DFT results

When IrPt2PdSi4 [Pm] (+1% biaxial strain in the (001) plane) is calculated with r²SCAN, the longest distance from Pd to its first shell of neighbours is 2.935 Å and the strain normal to the (001) plane is -0.863 %.
We ran PBEsol on PdAuSn8 [C222] and found that its longest distance from Pd to its first shell of neighbours is 2.791 Å.
We ran PBEsol on PdSeS [P2_1/c] (under biaxial strain of -1.6% in the (010) plane) and found that its longest distance from Pd to its first shell of neighbours is 2.422 Å and its strain normal to the (010) plane is 3.425 %.
We ran PBE on PdAg2Cu3Sn2 [Pm] (-1.6% uniaxial strain along [100]) and found that its longest distance from Pd to its first shell of neighbours is 3.003 Å and its mean transverse strain is 0.589 %.
We ran LDA on PtPdNi2Si4 [Pm] (-2% biaxial strain in the (010) plane) and found that its longest distance from Pd to its first shell of neighbours is 2.817 Å and its strain normal to the (010) plane is 2.627 %.
We ran PBE on FePtPdNi [Pmmm] (under biaxial strain of +2% in the (001) plane) and found that its longest distance from Pd to its first shell of neighbours is 2.723 Å and its strain normal to the (001) plane is -2.286 %.
We ran PBE on PdCu5 [C2/m] (under biaxial strain of +0.8% in the (010) plane) and found that its longest distance from Pd to its first shell of neighbours is 2.666 Å and its strain normal to the (010) plane is -0.749 %.
We ran PBE+D3(BJ) on palladium disulfide [Pbca] (under biaxial strain of -0.8% in the (001) plane) and found that its longest distance from Pd to its first shell of neighbours is 2.335 Å and its strain normal to the (001) plane is 1.532 %.